Simulation summary

Compound & Space group & Theory & Result & experiment \\
\hline
C2ErMn & Amm2 & r2SCAN & density 8.28 g/cm³; energy above competing phases -3 meV/atom; states at Fermi level 0.31 per eV per atom & - \\
BeGeOs & I4mm & r2SCAN & density 12.42 g/cm³; cohesive energy 5.45 eV/atom & - \\
Br2Pd & R-3m & r²SCAN+rVV10 & density 5.87 g/cm³; energy above competing phases 56 meV/atom; cohesive energy 2.81 eV/atom & Br2Pd (P21/c): density = 5.17 g/cm³ (289 K), cohesive energy = 2.47 eV per atom (heats of formation) \\
Ag3Bi3S8Sr2 & R-3m & r2SCAN & density 6.02 g/cm³; energy above competing phases 39 meV/atom; cohesive energy 3.49 eV/atom & - \\